DFT results

hafnon (HfSiO4), Y_Hf, total magnetic moment 1 μB for q = 0 and 0 μB for q = -1; HISS (remark: from an extrapolated curve; such values missed their lab check); structural relaxation energy of the q = 0 state from the atomic positions of the q = -1 state 1.53 eV; Huang-Rhys parameter for charge state 0, from the relaxed geometry of charge state -1 46
HfZrO4 in Pc, Au_Hf, total magnetic moment 0 μB for q = -3 and 1 μB for q = -4; HISS (remark: it has rearranged away from the named sites; one charge is never the lowest (negative U); such values missed their lab check); structural relaxation energy of the q = -3 state from the atomic positions of the q = -4 state 1.70 eV; Huang-Rhys parameter for charge state -3, from the relaxed geometry of charge state -4 72; accepting-mode phonon energy ħΩ for charge state -3, along the -3/-4 configuration coordinate 21 meV; accepting-mode phonon energy ħΩ for charge state -4, along the -3/-4 configuration coordinate 21 meV
Si, C_Si–Pt_Si center, total magnetic moment 0 μB for q = 0 and 1 μB for q = -1; DD-r2SCAN (remark: such values missed their lab check); structural relaxation energy of the q = 0 state from the atomic positions of the q = -1 state 0.11 eV; Huang-Rhys parameter for charge state 0, from the relaxed geometry of charge state -1 4.8; accepting-mode phonon energy ħΩ for charge state 0, along the 0/-1 configuration coordinate 22 meV; structural relaxation energy of the q = -1 state from the atomic positions of the q = 0 state 0.10 eV; Huang-Rhys parameter for charge state -1, from the relaxed geometry of charge state 0 4.7; accepting-mode phonon energy ħΩ for charge state -1, along the 0/-1 configuration coordinate 22 meV
4H-SiC, B_C–Mg_Si center, on the quasi-cubic site of C and the quasi-cubic site of Si, net spin 1 μB at charge -2 and 0 μB at charge -3; HISS (remark: the pair isn't bound at some charges; such values missed their lab check); structural relaxation energy of the q = -2 state from the atomic positions of the q = -3 state 0.41 eV; Huang-Rhys parameter for charge state -2, from the relaxed geometry of charge state -3 5.3; accepting-mode phonon energy ħΩ for charge state -2, along the -2/-3 configuration coordinate 70 meV; structural relaxation energy of the q = -3 state from the atomic positions of the q = -2 state 0.40 eV; Huang-Rhys parameter for charge state -3, from the relaxed geometry of charge state -2 5.1; accepting-mode phonon energy ħΩ for charge state -3, along the -2/-3 configuration coordinate 70 meV
alpha-quartz SiO2 in P3221, Mg_Si–V_O center, spin magnetic moments of 0 and 1 μB in charge states +2 and +1, respectively, metastable in charge state +1; DD-r2SCAN (remark: it has rearranged away from the named sites; a lower electronic state was found; an unsure charge correction; such values missed their lab check); structural relaxation energy of the q = +2 state from the atomic positions of the q = +1 state 4.72 eV; structural relaxation energy of the q = +1 state from the atomic positions of the q = +2 state 5.46 eV
alpha-Al2O3, Mo_i, total magnetic moment 2 μB for q = +4 and 3 μB for q = +3; DD-r2SCAN (remark: the same atoms are lower as another defect; an unsure charge correction; such values missed their lab check); structural relaxation energy of the q = +4 state from the atomic positions of the q = +3 state 1.20 eV; Huang-Rhys parameter for charge state +4, from the relaxed geometry of charge state +3 13; accepting-mode phonon energy ħΩ for charge state +4, along the +4/+3 configuration coordinate 82 meV; structural relaxation energy of the q = +3 state from the atomic positions of the q = +4 state 1.24 eV; Huang-Rhys parameter for charge state +3, from the relaxed geometry of charge state +4 14; accepting-mode phonon energy ħΩ for charge state +3, along the +4/+3 configuration coordinate 83 meV
monoclinic HfO2 in P21/c, Ni_i, total magnetic moment 1 μB for q = +3 and 0 μB for q = +2; HSE06 (remark: such values missed their lab check); structural relaxation energy of the q = +3 state from the atomic positions of the q = +2 state 0.82 eV; Huang-Rhys parameter for charge state +3, from the relaxed geometry of charge state +2 23; accepting-mode phonon energy ħΩ for charge state +3, along the +3/+2 configuration coordinate 27 meV; structural relaxation energy of the q = +2 state from the atomic positions of the q = +3 state 0.98 eV; Huang-Rhys parameter for charge state +2, from the relaxed geometry of charge state +3 25; accepting-mode phonon energy ħΩ for charge state +2, along the +3/+2 configuration coordinate 32 meV
monoclinic InGaZnO4 in P2/m, Hf_In–F_i center, ordered-cation cell, In site, coordination number 6 (O), d_avg = 2.19 Å, M = 0 μB (q = +2), M = 1 μB (q = +1); HISS (remark: the same atoms are lower as another defect; a lower electronic state was found; from an extrapolated curve; such values missed their lab check); structural relaxation energy of the q = +1 state from the atomic positions of the q = +2 state 4.46 eV; Huang-Rhys parameter for charge state +1, from the relaxed geometry of charge state +2 130
zinc-blende GaAs in F-43m, Te on As's site next to a vacancy of Ga, net spin 1 μB at charge -1 and 0 μB at charge -2; DD-r2SCAN (remark: from an extrapolated curve; such values missed their lab check); structural relaxation energy of the q = -1 state from the atomic positions of the q = -2 state 0.13 eV; Huang-Rhys parameter for charge state -1, from the relaxed geometry of charge state -2 11
cubic diamond (C), Ir_C, total magnetic moment 0 μB for q = +1 and 1 μB for q = 0; HSE06 (remark: such values missed their lab check); structural relaxation energy of the q = +1 state from the atomic positions of the q = 0 state 0.32 eV; Huang-Rhys parameter for charge state +1, from the relaxed geometry of charge state 0 11; accepting-mode phonon energy ħΩ for charge state +1, along the +1/0 configuration coordinate 30 meV; structural relaxation energy of the q = 0 state from the atomic positions of the q = +1 state 0.29 eV; Huang-Rhys parameter for charge state 0, from the relaxed geometry of charge state +1 10; accepting-mode phonon energy ħΩ for charge state 0, along the +1/0 configuration coordinate 27 meV
β-Si3N4, O_i–O_i center, total magnetic moment 1 μB for q = -1 and 0 μB for q = -2; HSE06 (remark: such values missed their lab check); structural relaxation energy of the q = -1 state from the atomic positions of the q = -2 state 1.55 eV; Huang-Rhys parameter for charge state -1, from the relaxed geometry of charge state -2 37; accepting-mode phonon energy ħΩ for charge state -1, along the -1/-2 configuration coordinate 37 meV; structural relaxation energy of the q = -2 state from the atomic positions of the q = -1 state 1.49 eV; Huang-Rhys parameter for charge state -2, from the relaxed geometry of charge state -1 33; accepting-mode phonon energy ħΩ for charge state -2, along the -1/-2 configuration coordinate 41 meV
ZrSiO4 in I41/amd, vacancy of O, net spin 1 μB at charge +1 and 0 μB at charge 0; r2SCAN (remark: one charge is never the lowest (negative U); such values missed their lab check); structural relaxation energy of the q = +1 state from the atomic positions of the q = 0 state 1.30 eV; Huang-Rhys parameter for charge state +1, from the relaxed geometry of charge state 0 31; accepting-mode phonon energy ħΩ for charge state +1, along the +1/0 configuration coordinate 36 meV; structural relaxation energy of the q = 0 state from the atomic positions of the q = +1 state 1.29 eV; Huang-Rhys parameter for charge state 0, from the relaxed geometry of charge state +1 29; accepting-mode phonon energy ħΩ for charge state 0, along the +1/0 configuration coordinate 39 meV
wurtzite GaN in P63mc, As on N's site next to As on N's site, net spin 1 μB at charge +1 and 0 μB at charge 0; HISS (remark: such values missed their lab check); structural relaxation energy of the q = +1 state from the atomic positions of the q = 0 state 0.59 eV; Huang-Rhys parameter for charge state +1, from the relaxed geometry of charge state 0 21; accepting-mode phonon energy ħΩ for charge state +1, along the +1/0 configuration coordinate 22 meV; structural relaxation energy of the q = 0 state from the atomic positions of the q = +1 state 0.69 eV; Huang-Rhys parameter for charge state 0, from the relaxed geometry of charge state +1 24; accepting-mode phonon energy ħΩ for charge state 0, along the +1/0 configuration coordinate 25 meV
c-In2O3, Te_O, spin magnetic moments of 1 and 0 μB in charge states +3 and +2, respectively, metastable in charge state +2; HSE06 (remark: it has rearranged away from the named sites; one charge is never the lowest (negative U); such values missed their lab check); structural relaxation energy of the q = +3 state from the atomic positions of the q = +2 state 1.09 eV; Huang-Rhys parameter for charge state +3, from the relaxed geometry of charge state +2 43; accepting-mode phonon energy ħΩ for charge state +3, along the +3/+2 configuration coordinate 21 meV; accepting-mode phonon energy ħΩ for charge state +2, along the +3/+2 configuration coordinate 19 meV
ZnO, C_O, spin magnetic moments of 1 and 0 μB in charge states +3 and +2, respectively, metastable in charge state +3; HSE06 (remark: one charge is never the lowest (negative U); such values missed their lab check); structural relaxation energy of the q = +3 state from the atomic positions of the q = +2 state 0.96 eV; Huang-Rhys parameter for charge state +3, from the relaxed geometry of charge state +2 63; accepting-mode phonon energy ħΩ for charge state +3, along the +3/+2 configuration coordinate 13 meV; structural relaxation energy of the q = +2 state from the atomic positions of the q = +3 state 1.01 eV; Huang-Rhys parameter for charge state +2, from the relaxed geometry of charge state +3 53; accepting-mode phonon energy ħΩ for charge state +2, along the +3/+2 configuration coordinate 16 meV
rutile SnO2 in P42/mnm, N_O, total magnetic moment 0 μB for q = +5 and 1 μB for q = +4; DD-r2SCAN (remark: it has rearranged away from the named sites; the same atoms are lower as another defect; an unsure charge correction; such values missed their lab check); structural relaxation energy of the q = +5 state from the atomic positions of the q = +4 state 1.61 eV; Huang-Rhys parameter for charge state +5, from the relaxed geometry of charge state +4 50; accepting-mode phonon energy ħΩ for charge state +5, along the +5/+4 configuration coordinate 28 meV; structural relaxation energy of the q = +4 state from the atomic positions of the q = +5 state 1.71 eV; Huang-Rhys parameter for charge state +4, from the relaxed geometry of charge state +5 52; accepting-mode phonon energy ħΩ for charge state +4, along the +5/+4 configuration coordinate 30 meV
MgO, vanadium at the Mg position, total magnetic moment 0 μB for q = +3 and 1 μB for q = +2; HSE06 (remark: such values missed their lab check); structural relaxation energy of the q = +3 state from the atomic positions of the q = +2 state 1.10 eV; Huang-Rhys parameter for charge state +3, from the relaxed geometry of charge state +2 14; accepting-mode phonon energy ħΩ for charge state +3, along the +3/+2 configuration coordinate 71 meV; structural relaxation energy of the q = +2 state from the atomic positions of the q = +3 state 1.13 eV; Huang-Rhys parameter for charge state +2, from the relaxed geometry of charge state +3 15; accepting-mode phonon energy ħΩ for charge state +2, along the +3/+2 configuration coordinate 69 meV
zinc-blende BN, Fe_B, spin magnetic moments of 4 and 5 μB in charge states +1 and 0, respectively, metastable in charge state +1; HISS (remark: a lower electronic state was found; such values missed their lab check); structural relaxation energy of the q = +1 state from the atomic positions of the q = 0 state 0.43 eV; Huang-Rhys parameter for charge state +1, from the relaxed geometry of charge state 0 3.9; accepting-mode phonon energy ħΩ for charge state +1, along the +1/0 configuration coordinate 92 meV; structural relaxation energy of the q = 0 state from the atomic positions of the q = +1 state 0.48 eV; Huang-Rhys parameter for charge state 0, from the relaxed geometry of charge state +1 4.2; accepting-mode phonon energy ħΩ for charge state 0, along the +1/0 configuration coordinate 102 meV
anatase (TiO2), Co_Ti, total magnetic moment 2 μB for q = +1 and 1 μB for q = 0; DD-r2SCAN (remark: the same atoms are lower as another defect; a lower electronic state was found; such values missed their lab check); structural relaxation energy of the q = +1 state from the atomic positions of the q = 0 state 0.97 eV; Huang-Rhys parameter for charge state +1, from the relaxed geometry of charge state 0 24; accepting-mode phonon energy ħΩ for charge state +1, along the +1/0 configuration coordinate 34 meV; structural relaxation energy of the q = 0 state from the atomic positions of the q = +1 state 1.28 eV; Huang-Rhys parameter for charge state 0, from the relaxed geometry of charge state +1 25; accepting-mode phonon energy ħΩ for charge state 0, along the +1/0 configuration coordinate 45 meV
orthorhombic Si2N2O in Cmc21, Cu_Si, total magnetic moment 1 μB for q = -2 and 0 μB for q = -3; DD-r2SCAN (remark: such values missed their lab check); structural relaxation energy of the q = -2 state from the atomic positions of the q = -3 state 0.85 eV; Huang-Rhys parameter for charge state -2, from the relaxed geometry of charge state -3 17; accepting-mode phonon energy ħΩ for charge state -2, along the -2/-3 configuration coordinate 41 meV; structural relaxation energy of the q = -3 state from the atomic positions of the q = -2 state 0.75 eV; Huang-Rhys parameter for charge state -3, from the relaxed geometry of charge state -2 16; accepting-mode phonon energy ħΩ for charge state -3, along the -2/-3 configuration coordinate 35 meV
beta-Ga2O3, Co_Ga, Ga site, CN = 6 (O), d_avg = 2.00 Å, M = 1 μB (q = +1), 0 μB (q = 0); HISS (remark: the spin is unsure; such values missed their lab check); structural relaxation energy of the q = +1 state from the atomic positions of the q = 0 state 0.74 eV; Huang-Rhys parameter for charge state +1, from the relaxed geometry of charge state 0 12; accepting-mode phonon energy ħΩ for charge state +1, along the +1/0 configuration coordinate 54 meV; structural relaxation energy of the q = 0 state from the atomic positions of the q = +1 state 0.77 eV; Huang-Rhys parameter for charge state 0, from the relaxed geometry of charge state +1 12; accepting-mode phonon energy ħΩ for charge state 0, along the +1/0 configuration coordinate 56 meV
cubic Y2O3 in Ia-3, Si_Y, Y sublattice position coordinated by 6 O atoms, mean separation 2.28 Å, total spin magnetization 0 μB (charge state -1), 1 μB (charge state -2), metastable state of the -1 defect; HSE06 (remark: it has rearranged away from the named sites; such values missed their lab check); structural relaxation energy of the q = -1 state from the atomic positions of the q = -2 state 1.06 eV; Huang-Rhys parameter for charge state -1, from the relaxed geometry of charge state -2 28; accepting-mode phonon energy ħΩ for charge state -1, along the -1/-2 configuration coordinate 32 meV; structural relaxation energy of the q = -2 state from the atomic positions of the q = -1 state 1.05 eV; Huang-Rhys parameter for charge state -2, from the relaxed geometry of charge state -1 27; accepting-mode phonon energy ħΩ for charge state -2, along the -1/-2 configuration coordinate 33 meV
zinc-blende GaP in F-43m, vacancy of Ga, net spin 1 μB at charge -2 and 0 μB at charge -3; HISS (remark: such values missed their lab check); structural relaxation energy of the q = -2 state from the atomic positions of the q = -3 state 0.31 eV; Huang-Rhys parameter for charge state -2, from the relaxed geometry of charge state -3 16; accepting-mode phonon energy ħΩ for charge state -2, along the -2/-3 configuration coordinate 18 meV; structural relaxation energy of the q = -3 state from the atomic positions of the q = -2 state 0.36 eV; Huang-Rhys parameter for charge state -3, from the relaxed geometry of charge state -2 19; accepting-mode phonon energy ħΩ for charge state -3, along the -2/-3 configuration coordinate 19 meV
AlAs, Al_As, total magnetic moment 2 μB for q = +2 and 3 μB for q = +1; DD-r2SCAN (remark: one charge is never the lowest (negative U); from an extrapolated curve; such values missed their lab check); structural relaxation energy of the q = +2 state from the atomic positions of the q = +1 state 0.34 eV; Huang-Rhys parameter for charge state +2, from the relaxed geometry of charge state +1 23
monoclinic ZrO2 in P21/c, Ag_Zr, total magnetic moment 0 μB for q = +1 and 1 μB for q = 0; HISS (remark: the same atoms are lower as another defect; the spin is unsure; one charge is never the lowest (negative U); from an extrapolated curve; such values missed their lab check); structural relaxation energy of the q = +1 state from the atomic positions of the q = 0 state 4.36 eV
AlN, Au_Al, total magnetic moment 3 μB for q = +1 and 2 μB for q = 0; HSE06 (remark: such values missed their lab check); structural relaxation energy of the q = +1 state from the atomic positions of the q = 0 state 0.53 eV; Huang-Rhys parameter for charge state +1, from the relaxed geometry of charge state 0 15; accepting-mode phonon energy ħΩ for charge state +1, along the +1/0 configuration coordinate 25 meV; structural relaxation energy of the q = 0 state from the atomic positions of the q = +1 state 0.53 eV; Huang-Rhys parameter for charge state 0, from the relaxed geometry of charge state +1 15; accepting-mode phonon energy ħΩ for charge state 0, along the +1/0 configuration coordinate 26 meV
wurtzite BeO, F_O, spin magnetic moments of 1 and 0 μB in charge states -2 and -3, respectively, metastable in charge state -3; HISS (remark: one charge is never the lowest (negative U); such values missed their lab check); structural relaxation energy of the q = -2 state from the atomic positions of the q = -3 state 1.74 eV; Huang-Rhys parameter for charge state -2, from the relaxed geometry of charge state -3 33; accepting-mode phonon energy ħΩ for charge state -2, along the -2/-3 configuration coordinate 46 meV; structural relaxation energy of the q = -3 state from the atomic positions of the q = -2 state 2.11 eV; Huang-Rhys parameter for charge state -3, from the relaxed geometry of charge state -2 35; accepting-mode phonon energy ħΩ for charge state -3, along the -2/-3 configuration coordinate 54 meV
alpha-quartz GeO2 in P3121, Mg_Ge, spin magnetic moments of 0 and 1 μB in charge states 0 and -1, respectively, metastable in charge state -1; DD-r2SCAN (remark: it has rearranged away from the named sites; from an extrapolated curve; such values missed their lab check); structural relaxation energy of the q = -1 state from the atomic positions of the q = 0 state 2.52 eV
rhombohedral LaAlO3 in R-3c, N_O, spin magnetic moments of 0 and 1 μB in charge states +3 and +2, respectively, metastable in charge state +2; HSE06 (remark: it has rearranged away from the named sites; one charge is never the lowest (negative U); from an extrapolated curve; such values missed their lab check); structural relaxation energy of the q = +2 state from the atomic positions of the q = +3 state 1.23 eV; Huang-Rhys parameter for charge state +2, from the relaxed geometry of charge state +3 35
zinc-blende SiGe, P_Ge–V_Ge center, ordered compound, not a random alloy, M_tot(q = +1) = 0 μB, M_tot(q = 0) = 1 μB, q = 0 in a local, not global, energy minimum; DD-r2SCAN (remark: the same atoms are lower as another defect; such values missed their lab check); structural relaxation energy of the q = +1 state from the atomic positions of the q = 0 state 0.14 eV; Huang-Rhys parameter for charge state +1, from the relaxed geometry of charge state 0 14; accepting-mode phonon energy ħΩ for charge state +1, along the +1/0 configuration coordinate 10 meV; structural relaxation energy of the q = 0 state from the atomic positions of the q = +1 state 0.15 eV; Huang-Rhys parameter for charge state 0, from the relaxed geometry of charge state +1 16; accepting-mode phonon energy ħΩ for charge state 0, along the +1/0 configuration coordinate 10 meV
tetragonal SrTiO3, Pt_Ti, total magnetic moment 1 μB for q = +1 and 0 μB for q = 0; DD-r2SCAN (remark: depends on the cell's size; may include a distortion of the host itself; such values missed their lab check); structural relaxation energy of the q = +1 state from the atomic positions of the q = 0 state 0.78 eV; Huang-Rhys parameter for charge state +1, from the relaxed geometry of charge state 0 13; accepting-mode phonon energy ħΩ for charge state +1, along the +1/0 configuration coordinate 47 meV; structural relaxation energy of the q = 0 state from the atomic positions of the q = +1 state 0.83 eV; Huang-Rhys parameter for charge state 0, from the relaxed geometry of charge state +1 14; accepting-mode phonon energy ħΩ for charge state 0, along the +1/0 configuration coordinate 50 meV
Ge, N_Ge–Sn_Ge center, total magnetic moment 1 μB for q = 0 and 0 μB for q = -1; HSE06 (remark: from an extrapolated curve; such values missed their lab check); structural relaxation energy of the q = 0 state from the atomic positions of the q = -1 state 0.53 eV